Relaxed structures from a DFT study of the reaction Al-N-H* + BCl3 → Al-N-BCl2* + HCl (next cycle's ligand exchange; following N-H* + AlMe3 → N-AlMe2* + CH4 and then N-AlMe2* + NH3 → N-AlMe(NH2)* + CH4 and then N-AlMe(NH2)* + NH3 → N-Al(NH2)2* + CH4; the grafted Al is bonded to one N and two NH2 of the surface) on β-Si3N4(0001) with 6.0 NH2 and 6.0 NH per nm²

They can include metastable forms, forms that only their symmetry keeps from distorting, and reference structures, such as a clean host or a free molecule. Many lattices were held, and may come from another functional. Learned potentials proposed many of the starting structures, and made any amorphous part.

A slab (1 Al, 1 B, 3 Cl, 48 H, 71 N and 45 Si atoms), relaxed in r2SCAN+rVV10 with the first 60 atoms held:
169
Lattice="13.1581 0 0 -6.5791 11.3953 0 0 0 25" pbc="T T F"
H 10.907 0.976 6
H 6.859 1.361 6
H 1.971 1.461 6
H 4.328 4.775 6
H 0.28 5.159 6
H 8.55 5.26 6
H -2.251 8.573 6
H 6.859 8.958 6
H 1.971 9.058 6
H 4.546 1.866 6.36
H -0.657 2.727 6.36
H 9.268 3.005 6.359
H -2.033 5.664 6.36
H 5.922 6.525 6.36
H 2.69 6.803 6.359
H 4.546 9.463 6.36
H -0.657 10.323 6.36
H -3.89 10.602 6.359
N 8.772 0 7.197
Si 10.487 0.212 7.197
Si 7.731 1.378 7.197
Si 1.52 2.207 7.197
N -0.203 2.392 7.197
N 4.609 2.426 7.197
N 8.752 2.779 7.197
N 2.193 3.798 7.197
Si 3.908 4.011 7.197
Si 1.152 5.177 7.197
Si 8.099 6.006 7.197
N -1.97 6.225 7.197
N 6.376 6.19 7.197
N 2.173 6.577 7.197
N -4.386 7.597 7.197
Si -2.672 7.809 7.197
Si 7.731 8.975 7.197
Si 1.52 9.804 7.197
N -0.203 9.989 7.197
N 4.609 10.023 7.197
N -4.406 10.375 7.197
N 4.386 0 8.649
N 10.985 1.02 8.649
N 1.97 1.372 8.649
N 6.782 1.406 8.649
Si 5.059 1.591 8.649
Si -1.152 2.42 8.649
Si 9.251 3.586 8.649
N -2.193 3.798 8.649
N 4.406 4.818 8.649
N 0.203 5.205 8.649
N 8.549 5.171 8.649
Si -1.52 5.39 8.649
Si 5.427 6.218 8.649
Si 2.672 7.384 8.649
N 4.386 7.597 8.649
N -2.173 8.617 8.649
N 1.97 8.969 8.649
N 6.782 9.003 8.649
Si 5.059 9.188 8.649
Si -1.152 10.017 8.649
Si -3.908 11.183 8.649
N 8.775 0.003 10.12
Si 10.497 0.203 10.098
Si 7.742 1.392 10.097
Si 1.507 2.206 10.102
N -0.216 2.401 10.09
N 4.611 2.405 10.09
N 8.758 2.799 10.096
N 2.19 3.796 10.123
Si 3.911 3.995 10.107
Si 1.157 5.185 10.103
Si 8.086 6.012 10.102
N -1.962 6.214 10.096
N 6.36 6.193 10.098
N 2.182 6.587 10.094
N -4.387 7.604 10.136
Si -2.664 7.799 10.106
Si 7.732 8.99 10.099
Si 1.511 9.809 10.091
N -0.215 9.975 10.1
N 4.612 10.01 10.099
N -4.4 10.388 10.097
N 10.998 1.016 11.54
N 6.796 1.407 11.54
Si 5.076 1.558 11.537
Si 2.675 7.394 11.547
N 1.978 8.977 11.539
N 6.777 9.015 11.549
N 1.952 1.368 11.554
Si -1.158 2.419 11.551
Si 9.244 3.618 11.553
N 4.403 4.792 11.563
N 0.221 5.241 11.563
N 8.54 5.196 11.559
Si -1.502 5.396 11.563
Si 5.407 6.196 11.553
N -2.168 8.588 11.571
Si 5.05 9.207 11.584
Si -1.144 9.981 11.573
Si -3.911 11.192 11.561
N -2.192 3.808 11.653
N 4.386 7.598 11.65
N -2.185 11.363 11.651
N -0.144 2.447 12.93
N 4.558 2.399 12.905
N 8.719 2.759 12.933
N 6.417 6.216 12.926
N -2.03 6.252 12.949
N -4.426 10.319 12.948
Si 10.501 0.229 13.003
Si 7.71 1.379 13.011
Si 1.554 2.222 13.015
Si 3.924 3.968 13.037
Si 1.164 5.17 13.021
Si 8.1 6.002 13.032
N 2.187 6.546 12.955
Si -2.694 7.822 13.036
Si 7.708 8.952 12.987
Si 1.593 9.848 12.972
N -0.115 9.98 12.961
N 4.547 10.038 12.984
N 8.789 0.037 13.137
N 2.206 3.812 13.139
N 8.748 7.599 13.207
H 4.16 1.774 13.606
H 9.456 2.756 13.633
H -0.435 3.191 13.57
H -2.428 5.609 13.634
H -3.657 10.246 13.619
H -0.437 10.696 13.62
H 2.936 6.564 13.651
H 5.895 6.48 13.755
N 10.97 1.089 14.424
N 6.713 1.258 14.402
N 2.129 1.418 14.42
H 11.802 1.661 14.416
N 0.163 5.083 14.424
N -2.265 8.742 14.43
N 2.26 9.052 14.43
N 6.654 9.092 14.442
N 4.5 4.514 14.546
N 8.635 5.182 14.451
H 1.909 8.099 14.529
H 1.881 0.463 14.62
H 6.002 1.952 14.578
H 8.31 4.241 14.623
H 5.507 4.419 14.63
H -0.498 5.832 14.582
H -1.291 8.977 14.562
Al 4.358 9.061 14.557
H 6.699 10.084 14.68
H 4.262 5.455 14.861
H 10.275 1.365 15.105
N 4.406 7.345 15.213
H 7.117 8.601 15.207
H 1.933 9.577 15.248
H 7.175 0.956 15.251
H 2.253 1.98 15.251
H 0.652 4.836 15.275
H 8.663 5.729 15.3
H -2.688 8.438 15.298
H 5.273 7.089 15.677
H 4.74 11.122 15.818
H 3.702 7.252 15.944
N 4.535 10.173 16.175
H 5.392 9.844 16.619
Cl 8.775 0.153 16.855
B 3.541 10.324 17.36
Cl 2.728 8.701 17.775
Cl 4.454 10.981 18.821

A slab (1 Al, 1 B, 2 Cl, 47 H, 71 N and 45 Si atoms), relaxed in r2SCAN+rVV10 with the first 60 atoms held:
167
Lattice="13.1581 0 0 -6.5791 11.3953 0 0 0 25" pbc="T T F"
H 10.907 0.976 6
H 6.859 1.361 6
H 1.971 1.461 6
H 4.328 4.775 6
H 0.28 5.159 6
H 8.55 5.26 6
H -2.251 8.573 6
H 6.859 8.958 6
H 1.971 9.058 6
H 4.546 1.866 6.36
H -0.657 2.727 6.36
H 9.268 3.005 6.359
H -2.033 5.664 6.36
H 5.922 6.525 6.36
H 2.69 6.803 6.359
H 4.546 9.463 6.36
H -0.657 10.323 6.36
H -3.89 10.602 6.359
N 8.772 0 7.197
Si 10.487 0.212 7.197
Si 7.731 1.378 7.197
Si 1.52 2.207 7.197
N -0.203 2.392 7.197
N 4.609 2.426 7.197
N 8.752 2.779 7.197
N 2.193 3.798 7.197
Si 3.908 4.011 7.197
Si 1.152 5.177 7.197
Si 8.099 6.006 7.197
N -1.97 6.225 7.197
N 6.376 6.19 7.197
N 2.173 6.577 7.197
N -4.386 7.597 7.197
Si -2.672 7.809 7.197
Si 7.731 8.975 7.197
Si 1.52 9.804 7.197
N -0.203 9.989 7.197
N 4.609 10.023 7.197
N -4.406 10.375 7.197
N 4.386 0 8.649
N 10.985 1.02 8.649
N 1.97 1.372 8.649
N 6.782 1.406 8.649
Si 5.059 1.591 8.649
Si -1.152 2.42 8.649
Si 9.251 3.586 8.649
N -2.193 3.798 8.649
N 4.406 4.818 8.649
N 0.203 5.205 8.649
N 8.549 5.171 8.649
Si -1.52 5.39 8.649
Si 5.427 6.218 8.649
Si 2.672 7.384 8.649
N 4.386 7.597 8.649
N -2.173 8.617 8.649
N 1.97 8.969 8.649
N 6.782 9.003 8.649
Si 5.059 9.188 8.649
Si -1.152 10.017 8.649
Si -3.908 11.183 8.649
N 8.773 0.003 10.121
Si 10.495 0.203 10.095
Si 7.741 1.394 10.098
Si 1.508 2.206 10.101
N -0.215 2.401 10.089
N 4.611 2.405 10.092
N 8.755 2.801 10.096
N 2.192 3.797 10.125
Si 3.913 3.997 10.108
Si 1.158 5.185 10.102
Si 8.086 6.01 10.102
N -1.96 6.214 10.096
N 6.361 6.193 10.098
N 2.183 6.587 10.093
N -4.387 7.603 10.136
Si -2.664 7.798 10.105
Si 7.732 8.988 10.1
Si 1.51 9.809 10.09
N -0.216 9.976 10.099
N 4.612 10.011 10.1
N -4.401 10.387 10.097
N 10.991 1.021 11.53
N 6.792 1.404 11.544
Si 5.073 1.557 11.539
Si -1.159 2.419 11.548
Si 2.679 7.396 11.544
N 1.978 8.977 11.537
N 6.777 9.013 11.55
N 1.957 1.369 11.553
Si 9.244 3.615 11.557
N -2.192 3.808 11.648
N 4.409 4.792 11.565
N 0.222 5.24 11.562
N 8.538 5.194 11.56
Si -1.5 5.394 11.562
Si 5.41 6.201 11.555
N -2.168 8.589 11.569
Si 5.051 9.214 11.589
Si -1.146 9.982 11.572
Si -3.915 11.19 11.563
N 4.388 7.602 11.651
N -2.189 11.362 11.655
N -0.139 2.437 12.921
N 4.565 2.398 12.914
N 8.726 2.76 12.939
N 6.419 6.223 12.93
N -2.025 6.252 12.949
N 2.195 6.537 12.949
Si 10.505 0.24 12.997
Si 7.717 1.384 13.009
Si 1.555 2.221 13.013
Si 3.929 3.969 13.038
Si 1.166 5.164 13.019
Si 8.103 6.001 13.032
Si -2.693 7.821 13.032
Si 7.704 8.947 12.99
Si 1.594 9.849 12.97
N -0.115 9.985 12.958
N 4.559 10.052 12.99
N -4.435 10.32 12.955
N 8.789 0.037 13.148
N 2.211 3.81 13.143
N 8.752 7.599 13.204
H 4.153 1.774 13.607
H 9.511 2.659 13.591
H -0.463 3.139 13.591
H -2.433 5.608 13.628
H 2.954 6.546 13.633
H -3.662 10.244 13.621
H -0.438 10.697 13.619
H 5.9 6.499 13.758
N 10.879 1.269 14.335
N 6.729 1.26 14.42
N 2.128 1.418 14.421
N 0.17 5.087 14.425
N 8.653 5.184 14.443
H 1.925 8.054 14.428
N -2.264 8.744 14.426
N 2.255 9.019 14.4
N 6.648 9.05 14.449
H 11.839 1.552 14.479
N 4.51 4.527 14.544
H 1.884 0.461 14.618
H 6.016 1.96 14.579
H 8.402 4.217 14.587
H 5.518 4.427 14.614
H -0.501 5.827 14.576
H -1.287 8.972 14.553
Al 4.41 9.097 14.588
H 4.291 5.48 14.841
H 6.738 10.014 14.771
H 10.418 1.029 15.202
N 4.385 7.363 15.232
H 7.062 8.484 15.188
H 1.92 9.475 15.248
H 7.231 1.047 15.273
H 2.259 1.98 15.25
H 0.657 4.84 15.277
H 8.696 5.713 15.302
H -2.687 8.438 15.292
H 5.202 7.132 15.792
H 3.608 7.239 15.878
H 5.122 11.021 16.002
N 4.476 10.243 16.089
B 3.831 10.276 17.299
Cl 2.557 9.091 17.743
Cl 10.737 0.134 18.528

A slab (1 Al, 1 B, 2 Cl, 47 H, 71 N and 45 Si atoms), relaxed in r2SCAN+rVV10 with the first 60 atoms held:
167
Lattice="13.1581 0 0 -6.5791 11.3953 0 0 0 25" pbc="T T F"
H 10.907 0.976 6
H 6.859 1.361 6
H 1.971 1.461 6
H 4.328 4.775 6
H 0.28 5.159 6
H 8.55 5.26 6
H -2.251 8.573 6
H 6.859 8.958 6
H 1.971 9.058 6
H 4.546 1.866 6.36
H -0.657 2.727 6.36
H 9.268 3.005 6.359
H -2.033 5.664 6.36
H 5.922 6.525 6.36
H 2.69 6.803 6.359
H 4.546 9.463 6.36
H -0.657 10.323 6.36
H -3.89 10.602 6.359
N 8.772 0 7.197
Si 10.487 0.212 7.197
Si 7.731 1.378 7.197
Si 1.52 2.207 7.197
N -0.203 2.392 7.197
N 4.609 2.426 7.197
N 8.752 2.779 7.197
N 2.193 3.798 7.197
Si 3.908 4.011 7.197
Si 1.152 5.177 7.197
Si 8.099 6.006 7.197
N -1.97 6.225 7.197
N 6.376 6.19 7.197
N 2.173 6.577 7.197
N -4.386 7.597 7.197
Si -2.672 7.809 7.197
Si 7.731 8.975 7.197
Si 1.52 9.804 7.197
N -0.203 9.989 7.197
N 4.609 10.023 7.197
N -4.406 10.375 7.197
N 4.386 0 8.649
N 10.985 1.02 8.649
N 1.97 1.372 8.649
N 6.782 1.406 8.649
Si 5.059 1.591 8.649
Si -1.152 2.42 8.649
Si 9.251 3.586 8.649
N -2.193 3.798 8.649
N 4.406 4.818 8.649
N 0.203 5.205 8.649
N 8.549 5.171 8.649
Si -1.52 5.39 8.649
Si 5.427 6.218 8.649
Si 2.672 7.384 8.649
N 4.386 7.597 8.649
N -2.173 8.617 8.649
N 1.97 8.969 8.649
N 6.782 9.003 8.649
Si 5.059 9.188 8.649
Si -1.152 10.017 8.649
Si -3.908 11.183 8.649
N 8.772 0.004 10.12
Si 10.494 0.205 10.096
Si 7.741 1.395 10.098
Si 1.509 2.208 10.099
N -0.214 2.401 10.09
N 4.612 2.405 10.091
N 8.757 2.801 10.098
N 2.192 3.798 10.123
Si 3.913 3.997 10.107
Si 1.158 5.186 10.103
Si 8.087 6.009 10.103
N -1.96 6.214 10.097
N 6.362 6.193 10.096
N 2.182 6.588 10.093
N -4.387 7.602 10.137
Si -2.665 7.798 10.105
Si 7.731 8.987 10.1
Si 1.509 9.811 10.09
N -0.217 9.976 10.1
N 4.61 10.012 10.099
N -4.403 10.387 10.098
N 10.99 1.021 11.532
N 1.962 1.374 11.548
N 6.793 1.406 11.545
Si 5.073 1.557 11.539
Si 2.678 7.397 11.543
N 1.979 8.978 11.536
N 6.775 9.011 11.549
Si -1.155 2.416 11.552
Si 9.249 3.613 11.56
N 4.411 4.793 11.563
N 0.223 5.243 11.564
N 8.539 5.192 11.562
Si -1.5 5.395 11.565
Si 5.41 6.202 11.551
N 4.387 7.6 11.644
N -2.17 8.59 11.569
Si 5.048 9.211 11.586
Si -1.149 9.983 11.571
Si -3.919 11.192 11.564
N -2.187 3.807 11.651
N -2.192 11.362 11.656
N -0.134 2.426 12.925
N 4.566 2.398 12.914
N 8.738 2.754 12.942
N 6.418 6.229 12.927
N -2.028 6.255 12.95
Si 10.507 0.236 12.998
Si 7.722 1.383 13.006
Si 1.562 2.226 13.009
Si 3.934 3.97 13.035
Si 1.167 5.167 13.02
Si 8.101 6.003 13.032
N 2.192 6.545 12.951
Si -2.697 7.824 13.032
Si 7.698 8.951 12.991
Si 1.594 9.848 12.967
N -0.116 9.986 12.956
N 4.561 10.047 12.988
N -4.448 10.326 12.956
N 8.79 0.035 13.142
N 2.216 3.817 13.139
N 8.747 7.603 13.206
H 4.135 1.775 13.599
H 9.52 2.647 13.598
H -0.474 3.098 13.614
H -2.433 5.612 13.631
H 2.956 6.552 13.628
H -3.686 10.269 13.635
H -0.437 10.701 13.616
H 5.895 6.496 13.756
N 10.892 1.229 14.358
N 6.729 1.263 14.416
N 2.174 1.426 14.404
N 0.173 5.091 14.426
N 8.64 5.182 14.443
H 1.903 8.07 14.447
N -2.266 8.748 14.425
N 2.24 9.033 14.415
H 11.873 1.431 14.502
H 6.002 1.954 14.549
N 4.525 4.526 14.539
H -1.291 8.981 14.549
N 6.644 9.047 14.466
H 1.838 0.503 14.629
H 8.406 4.207 14.566
H 5.533 4.419 14.598
H -0.505 5.823 14.584
Al 4.515 9.122 14.6
H 4.321 5.484 14.827
H 6.811 9.982 14.852
H 10.497 0.856 15.214
H 2.249 2.007 15.229
N 4.405 7.373 15.217
H 7.043 8.417 15.162
H 1.862 9.523 15.224
H 7.241 1.105 15.274
H 0.641 4.811 15.278
H 8.643 5.698 15.312
H -2.695 8.454 15.293
H 5.176 7.129 15.834
H 3.578 7.216 15.788
N 4.363 10.107 16.225
Cl 0.13 0.135 16.699
H 3.543 9.748 16.708
B 5.131 10.794 17.132
Cl 4.635 11.042 18.828

A slab (1 Al, 1 B, 2 Cl, 47 H, 71 N and 45 Si atoms), relaxed in r2SCAN+rVV10 with the first 60 atoms held:
167
Lattice="13.1581 0 0 -6.5791 11.3953 0 0 0 25" pbc="T T F"
H 10.907 0.976 6
H 6.859 1.361 6
H 1.971 1.461 6
H 4.328 4.775 6
H 0.28 5.159 6
H 8.55 5.26 6
H -2.251 8.573 6
H 6.859 8.958 6
H 1.971 9.058 6
H 4.546 1.866 6.36
H -0.657 2.727 6.36
H 9.268 3.005 6.359
H -2.033 5.664 6.36
H 5.922 6.525 6.36
H 2.69 6.803 6.359
H 4.546 9.463 6.36
H -0.657 10.323 6.36
H -3.89 10.602 6.359
N 8.772 0 7.197
Si 10.487 0.212 7.197
Si 7.731 1.378 7.197
Si 1.52 2.207 7.197
N -0.203 2.392 7.197
N 4.609 2.426 7.197
N 8.752 2.779 7.197
N 2.193 3.798 7.197
Si 3.908 4.011 7.197
Si 1.152 5.177 7.197
Si 8.099 6.006 7.197
N -1.97 6.225 7.197
N 6.376 6.19 7.197
N 2.173 6.577 7.197
N -4.386 7.597 7.197
Si -2.672 7.809 7.197
Si 7.731 8.975 7.197
Si 1.52 9.804 7.197
N -0.203 9.989 7.197
N 4.609 10.023 7.197
N -4.406 10.375 7.197
N 4.386 0 8.649
N 10.985 1.02 8.649
N 1.97 1.372 8.649
N 6.782 1.406 8.649
Si 5.059 1.591 8.649
Si -1.152 2.42 8.649
Si 9.251 3.586 8.649
N -2.193 3.798 8.649
N 4.406 4.818 8.649
N 0.203 5.205 8.649
N 8.549 5.171 8.649
Si -1.52 5.39 8.649
Si 5.427 6.218 8.649
Si 2.672 7.384 8.649
N 4.386 7.597 8.649
N -2.173 8.617 8.649
N 1.97 8.969 8.649
N 6.782 9.003 8.649
Si 5.059 9.188 8.649
Si -1.152 10.017 8.649
Si -3.908 11.183 8.649
N 8.773 0.003 10.121
Si 10.495 0.203 10.095
Si 7.741 1.393 10.098
Si 1.508 2.206 10.102
N -0.214 2.401 10.089
N 4.612 2.405 10.092
N 8.755 2.8 10.096
N 2.192 3.797 10.126
Si 3.913 3.997 10.108
Si 1.158 5.185 10.103
Si 8.086 6.011 10.102
N -1.96 6.214 10.096
N 6.361 6.194 10.098
N 2.183 6.587 10.093
N -4.387 7.603 10.136
Si -2.664 7.798 10.105
Si 7.732 8.988 10.1
Si 1.51 9.809 10.09
N -0.216 9.976 10.1
N 4.612 10.011 10.099
N -4.401 10.387 10.098
N 10.991 1.021 11.53
N 6.793 1.404 11.544
Si 5.074 1.556 11.538
Si -1.159 2.42 11.548
Si 2.679 7.396 11.544
N 1.978 8.977 11.537
N 6.778 9.015 11.55
N 1.957 1.369 11.553
Si 9.244 3.615 11.556
N -2.192 3.808 11.648
N 4.409 4.792 11.565
N 0.223 5.24 11.563
N 8.537 5.193 11.56
Si -1.5 5.394 11.563
Si 5.409 6.202 11.554
N -2.167 8.589 11.57
Si 5.051 9.215 11.589
Si -1.145 9.982 11.572
Si -3.915 11.19 11.563
N 4.388 7.603 11.65
N -2.189 11.362 11.655
N -0.139 2.44 12.92
N 4.565 2.397 12.913
N 8.728 2.759 12.939
N 6.418 6.225 12.929
N -2.027 6.251 12.95
N 2.197 6.536 12.949
Si 10.506 0.24 12.998
Si 7.718 1.384 13.009
Si 1.555 2.222 13.014
Si 3.931 3.968 13.039
Si 1.167 5.164 13.02
Si 8.101 6.002 13.032
Si -2.693 7.82 13.032
Si 7.705 8.948 12.99
Si 1.595 9.849 12.97
N -0.114 9.985 12.958
N 4.56 10.052 12.989
N -4.434 10.32 12.955
N 8.79 0.038 13.15
N 2.213 3.81 13.146
N 8.751 7.599 13.204
H 4.156 1.773 13.607
H 9.514 2.659 13.589
H -0.462 3.141 13.59
H -2.436 5.608 13.629
H 2.957 6.544 13.632
H -3.66 10.241 13.619
H -0.437 10.697 13.62
H 5.898 6.505 13.756
N 10.884 1.268 14.335
N 6.728 1.263 14.419
N 2.124 1.418 14.423
N 0.17 5.088 14.424
N 8.646 5.182 14.443
H 1.927 8.051 14.426
N -2.262 8.743 14.426
N 2.257 9.017 14.399
N 6.647 9.054 14.447
H 11.844 1.55 14.479
N 4.518 4.524 14.543
H 1.89 0.458 14.617
H 6.019 1.966 14.576
H 8.397 4.212 14.572
H 5.528 4.431 14.602
H -0.506 5.825 14.572
H -1.284 8.968 14.55
Al 4.409 9.093 14.585
H 4.297 5.475 14.843
H 6.729 10.021 14.761
H 10.419 1.036 15.201
N 4.387 7.359 15.227
H 7.066 8.498 15.192
H 1.923 9.472 15.248
H 7.233 1.056 15.272
H 2.26 1.979 15.251
H 0.654 4.844 15.279
H 8.648 5.702 15.308
H -2.683 8.435 15.292
H 5.204 7.124 15.786
H 3.61 7.235 15.874
H 5.106 11.023 16
N 4.472 10.236 16.088
B 3.824 10.263 17.297
Cl 2.574 9.054 17.745
Cl 10.698 0.135 18.519

A slab (1 Al, 1 B, 2 Cl, 47 H, 71 N and 45 Si atoms), relaxed in r2SCAN+rVV10 with the first 60 atoms held:
167
Lattice="13.1581 0 0 -6.5791 11.3953 0 0 0 25" pbc="T T F"
H 10.907 0.976 6
H 6.859 1.361 6
H 1.971 1.461 6
H 4.328 4.775 6
H 0.28 5.159 6
H 8.55 5.26 6
H -2.251 8.573 6
H 6.859 8.958 6
H 1.971 9.058 6
H 4.546 1.866 6.36
H -0.657 2.727 6.36
H 9.268 3.005 6.359
H -2.033 5.664 6.36
H 5.922 6.525 6.36
H 2.69 6.803 6.359
H 4.546 9.463 6.36
H -0.657 10.323 6.36
H -3.89 10.602 6.359
N 8.772 0 7.197
Si 10.487 0.212 7.197
Si 7.731 1.378 7.197
Si 1.52 2.207 7.197
N -0.203 2.392 7.197
N 4.609 2.426 7.197
N 8.752 2.779 7.197
N 2.193 3.798 7.197
Si 3.908 4.011 7.197
Si 1.152 5.177 7.197
Si 8.099 6.006 7.197
N -1.97 6.225 7.197
N 6.376 6.19 7.197
N 2.173 6.577 7.197
N -4.386 7.597 7.197
Si -2.672 7.809 7.197
Si 7.731 8.975 7.197
Si 1.52 9.804 7.197
N -0.203 9.989 7.197
N 4.609 10.023 7.197
N -4.406 10.375 7.197
N 4.386 0 8.649
N 10.985 1.02 8.649
N 1.97 1.372 8.649
N 6.782 1.406 8.649
Si 5.059 1.591 8.649
Si -1.152 2.42 8.649
Si 9.251 3.586 8.649
N -2.193 3.798 8.649
N 4.406 4.818 8.649
N 0.203 5.205 8.649
N 8.549 5.171 8.649
Si -1.52 5.39 8.649
Si 5.427 6.218 8.649
Si 2.672 7.384 8.649
N 4.386 7.597 8.649
N -2.173 8.617 8.649
N 1.97 8.969 8.649
N 6.782 9.003 8.649
Si 5.059 9.188 8.649
Si -1.152 10.017 8.649
Si -3.908 11.183 8.649
N 8.773 0.003 10.122
Si 10.495 0.203 10.095
Si 7.741 1.393 10.098
Si 1.508 2.206 10.102
N -0.214 2.401 10.088
N 4.611 2.405 10.092
N 8.755 2.8 10.096
N 2.192 3.797 10.126
Si 3.913 3.996 10.108
Si 1.158 5.186 10.103
Si 8.086 6.011 10.102
N -1.96 6.214 10.096
N 6.361 6.193 10.098
N 2.183 6.588 10.094
N -4.387 7.603 10.136
Si -2.664 7.798 10.105
Si 7.732 8.988 10.1
Si 1.51 9.81 10.09
N -0.217 9.976 10.1
N 4.612 10.011 10.099
N -4.401 10.387 10.098
N 10.99 1.022 11.53
N 6.793 1.404 11.544
Si 5.074 1.556 11.539
Si -1.159 2.419 11.548
Si 2.678 7.397 11.545
N 1.978 8.978 11.538
N 6.777 9.014 11.549
N 1.957 1.37 11.553
Si 9.245 3.615 11.556
N -2.191 3.808 11.647
N 4.409 4.792 11.565
N 0.223 5.24 11.563
N 8.538 5.193 11.559
Si -1.5 5.394 11.563
Si 5.409 6.202 11.553
N -2.168 8.589 11.57
Si 5.05 9.215 11.589
Si -1.146 9.982 11.572
Si -3.915 11.19 11.564
N 4.388 7.603 11.65
N -2.189 11.362 11.656
N -0.139 2.438 12.92
N 4.565 2.399 12.913
N 8.727 2.76 12.938
N 6.418 6.225 12.928
N -2.025 6.251 12.949
N 2.194 6.538 12.95
Si 10.505 0.241 12.997
Si 7.718 1.385 13.009
Si 1.555 2.222 13.014
Si 3.93 3.97 13.038
Si 1.167 5.165 13.02
Si 8.102 6.001 13.031
Si -2.692 7.82 13.032
Si 7.704 8.947 12.989
Si 1.595 9.85 12.971
N -0.114 9.984 12.959
N 4.56 10.053 12.989
N -4.436 10.32 12.955
N 8.79 0.038 13.148
N 2.213 3.81 13.146
N 8.752 7.598 13.202
H 4.159 1.774 13.608
H 9.511 2.662 13.592
H -0.465 3.136 13.591
H -2.43 5.608 13.631
H 2.95 6.553 13.638
H -3.663 10.244 13.621
H -0.439 10.695 13.62
H 5.899 6.5 13.756
N 10.882 1.269 14.335
N 6.729 1.264 14.42
N 2.122 1.419 14.423
N 0.171 5.088 14.426
N 8.642 5.183 14.445
H 1.924 8.062 14.444
N -2.264 8.742 14.428
N 2.257 9.025 14.404
N 6.648 9.046 14.449
H 11.843 1.544 14.481
N 4.516 4.527 14.543
H 1.885 0.461 14.621
H 6.022 1.969 14.581
H 8.391 4.214 14.579
H 5.527 4.439 14.603
H -0.499 5.828 14.58
H -1.287 8.966 14.558
Al 4.415 9.099 14.588
H 4.289 5.476 14.845
H 6.749 10.005 14.782
H 10.421 1.024 15.201
N 4.381 7.366 15.234
H 7.057 8.469 15.182
H 1.925 9.491 15.248
H 7.231 1.047 15.272
H 2.266 1.98 15.251
H 0.656 4.837 15.278
H 8.643 5.708 15.308
H -2.689 8.431 15.292
H 5.201 7.123 15.785
H 3.61 7.252 15.889
H 5.137 11.021 16.001
N 4.487 10.248 16.09
B 3.845 10.288 17.302
Cl 2.566 9.11 17.75
Cl 10.759 0.149 18.526
